First-principles data

Compound	Space group	Case	Method	Remark	Result
anatase O₂Ti	-	Ni on the Ti site (Ni(Ti)), net spin 1 μB at charge +1 and 0 μB at charge 0	HSE06	the same atoms are lower as another defect; a lower electronic state was found; from an extrapolated curve; such barriers missed their lab check, and real ones can be far lower	Marcus barrier for electron capture in charge state +1 0.48 eV
beta-Ga₂O₃	C2/m	F-vacancy pair (F(O)–Vac(Ga)), on the Ga site with 4 O neighbours at a mean 1.84 Å and the O site with 3 Ga neighbours at a mean 1.91 Å, net spin 3 μB at charge +1 and 2 μB at charge 0, in a metastable form at charge 0	DD-r²SCAN	the spin is unsure; the host also self-traps holes; such barriers missed their lab check, and real ones can be far lower	Marcus barrier height for hole trapping at the defect with charge 0 0.04 eV